Computed values

| crystal | system | method | remark | Y 3d binding energy shift with respect to the corresponding site in the pristine bulk [eV] | Y 3d BE shift referenced to the mean over Y sites in the pristine host [eV] | Y 3d initial-state CLS vs. the equivalent site in defect-free bulk [eV] | final-state contribution to the Y 3d core-level shift relative to the same site in the perfect crystal [eV] |
|---|---|---|---|---|---|---|---|
| C-type Y2O3 | F on the O site complexed with an O vacancy (F(O)–V(O)), charge +1, atom: Y with 4 O at 2.22 to 2.30 Å and 1 F at 2.35 Å, 2.3 Å from the defect | r²SCAN ΔSCF | such values missed their lab check, which had only other elements | 0.07 | 0.05 | 0.57 | -0.50 |